| crystal | system | theory | remark | net GPC (Mo, 400 °C) [atoms/nm²] |
|---|---|---|---|---|
| thermal ALD Mo on Mo(110), pulse sequence MoO$_2$I$_2$ → HI → H$_2$ | doses: 10 Pa for 2 s then 100 Pa for 10 s then 100 Pa for 10 s, with 5 s purges | a mean-field microkinetic model on rev-vdW-DF2 (worse than guessing on published processes) | this model missed its lab check; saturation is unsure, as dense layers rebuild the surface; no growth of Mo, with solid MoO2 favoured; that may be false, as this functional puts deposition too far uphill | 0.00 |